First-principles data

optB86b-vdW run on Ta₂Al₃Co₃ [No. 21] finished: calculated band gap = 0.00 eV
rSCAN run on PdAl₂ [No. 225], +6.75% shear deformation between [110] and [001] finished: calculated band gap = 0.00 eV
GLLB-SC run on Zn6Te5Se [Cm] finished: calculated band gap = 1.51 eV
DFT-HSE06 run on NbCo₂Pt [No. 225] finished: calculated band gap = 0.00 eV
DFT-HSE06 run on Ag₂Pd₂AuSn [No. 1] finished: calculated band gap = 0.00 eV
DSH run on Mg4SSe3 [Pm-3m] finished: calculated band gap = 3.09 eV
DFT-HSE06 run on CsRbTeF6 [P3] finished: calculated band gap = 6.27 eV
PBEsol+D3 run on Zn₂SiGeSe₆ [No. 146] finished: calculated band gap = 0.18 eV
DFT-HSE06 run on AlB₃N₄ [No. 115] finished: calculated band gap = 4.77 eV
DD-RSH-CAM run on KCsLi₂S₂ [No. 99] finished: calculated band gap = 4.42 eV
rev-vdW-DF2 run on Hf3SSe2Te3 [P3m1], -1.5% biaxial strain in the (0001) plane finished: calculated band gap = 0.00 eV
DFT (LDA) run on Au3In2Sn [R32] finished: calculated band gap = 0.00 eV